DFT results

crystal, space group, system, method, remark, result
Ti6CN5, P-6m2, -, r2SCAN meta-GGA, doubtful, DOS within ~0.4 eV of EF 0.460 states/eV per atom; spin polarization around the Fermi energy 26.87 %
HfSnSe2Te2, C2/m, -, rVV10, -, DOS within ~0.4 eV of EF 0.231 states/eV per atom
CuInMgS2Te, Cm, -, DFT (PBEsol), -, DOS within ~0.4 eV of EF 0.071 states/eV per atom; shear modulus (VRH average) 19.66 GPa; polycrystalline Young's modulus (Hill) 53.09 GPa; ω_max(Γ) of the simulation cell 333.9 cm^-1; ΔE_mix vs. Cm MgCuInTe3 and Cm MgCuInS3 15.88 meV/atom; Poisson's ratio νH in the Hill approximation 0.350
Co6CrMo2Zn3, Cmmm, on the lattice of CrMo2Ir6Zn3, r2SCAN meta-GGA, -, DOS within ~0.4 eV of EF 1.017 states/eV per atom
Cu5Pt, P2/m, -, DFT (PBEsol), -, DOS within ~0.4 eV of EF 0.334 states/eV per atom; ω_max(Γ) of the simulation cell 258.6 cm^-1
AlB2InP3Sb, Pmm2, -, BLYP, -, DOS within ~0.4 eV of EF 0.167 states/eV per atom
Co6LuScTi4, I4/mmm, -, DFT (PBEsol), -, DOS within ~0.4 eV of EF 0.939 states/eV per atom; spin polarization around the Fermi energy -1.53 %; shear modulus (VRH average) 51.76 GPa; polycrystalline Young's modulus (Hill) 139.5 GPa; maximum spin magnetic moment on a single atom 0.229 Bohr magnetons; ΔE_mix vs. P4/mmm ScTi2Co3 and P4/mmm LuTi2Co3 1.634 meV/atom
TiCrRu4Ir2, Cmmm, -, DFT-LDA, -, DOS within ~0.4 eV of EF 0.998 states/eV per atom
MnCo3Se4, P-43m, -, DFT (PBEsol), -, DOS within ~0.4 eV of EF 0.882 states/eV per atom; spin polarization around the Fermi energy -4.28 %; shear modulus (VRH average) 17.42 GPa; polycrystalline Young's modulus (Hill) 47.67 GPa; c11 99.12 GPa; c12 40.93 GPa
Sc3Zr, I4/mmm, -, r²SCAN+SOC, -, DOS within ~0.4 eV of EF 1.481 states/eV per atom
PtSi2Ti2, C2/m, -, r2SCAN meta-GGA, -, DOS within ~0.4 eV of EF 0.633 states/eV per atom; ω_max(Γ) of the simulation cell 526.2 cm^-1
BNb, P21/m, -, HSE06 hybrid DFT, -, DOS within ~0.4 eV of EF 0.204 states/eV per atom